Computed values

| Formula | Space group | Case | Functional | Remark | Result | experimental value |
|---|---|---|---|---|---|---|
| β-NaS | - | (112̄0)-oriented surface, 6.8 Å thick film | HSE06@PBE | - | conduction band minimum below the vacuum level 2.51 eV | - |
| InGaBi2 | P-4m2 | (001) surface, 19.1 Å film | PBE+D3(BJ) | doubtful: it includes the strain energy of another functional's geometry | surface formation energy 0.47 J m-2 | - |
| VCrAs₂ | Pmc2₁ | (010)-oriented surface, 18.5 Å thick film | PBEsol | - | surface formation energy 2.44 J m-2 | - |
| Cd₂In₂O₅ | P3̄m1 | nanosheet, 1 ML | PBE+D4 | - | conduction band minimum below the vacuum level 7.00 eV | - |
| InGaS₂ | - | neutral gallium on the indium site in a sheet, cell size N_atoms = 36 | PBE | - | computed largest energy gap near the Fermi level 1.755 eV; computed energy separation between the highest filled and lowest empty states 1.755 eV | - |
| CuAu-ordered InGaP₂ | - | - | GW (G0W0 from PBE) | - | computed band gap E_g 1.61 eV | Ga0.5In0.5P (alloy, F-43m): band gap = 1.9 eV (298 K, direct, random alloy (disordered Ga/In)) |
| YCl | R3̄m | nanosheet, 2-layer slab | rev-vdW-DF2 | - | N(E) within ~0.2 eV of E_F 1.631 states/eV per atom | - |
| zinc-blende InP | F-43m | neutral P vacancy, 32-atom cell, In-rich | RPBE | doubtful: it includes the strain energy of another functional's geometry | defect formation energy 1.67 eV | - |
| Pb | - | (0001) film, about 15 Å thick, with Ge for the outermost Pb | PBEsol | - | E_vac − E_F 4.39 eV | - |
| β-SiC | - | (110)-oriented surface, film thickness: 4.6 Å, termination: H | HSE06@PBE | - | valence band maximum below the vacuum level 5.87 eV | - |
| Ti₂Mo₂CN | I4̄m2 | - | PBEsol | - | lattice constant a 4.200 Å; c lattice constant 8.423 Å | - |
| ZrSiSe | P4/nmm | (101)-oriented surface, 13.2 Å thick film | r2SCAN | doubtful: it includes the strain energy of another functional's geometry | surface formation energy 1.41 J m-2 | - |
| V₆AlSb | Pm3̄ | neutral aluminum vacancy, cell size N_atoms = 32 | vdW-DF | doubtful | spin polarisation in the vicinity of the Fermi level -4.45 % | - |
| Ir₃In | Pm3̄m | zinc substituting for indium, 1/8 substitution | MACE-MPA-0 (machine-learned potential) | - | substitution energy -0.18 eV | - |
| Sr3VMnO8 | R3m | neutral Sr vacancy (site 1 of 3), 26-atom cell | PBEsol | - | average outward displacement of the defect's nearest neighbors 0.054 Å; maximum atomic displacement in the host lattice 0.273 Å | - |
| GaAl₂As₃ | Imm2 | (100)-oriented surface, 8.1 Å thick film | PBE | - | conduction band minimum below the vacuum level 4.09 eV | - |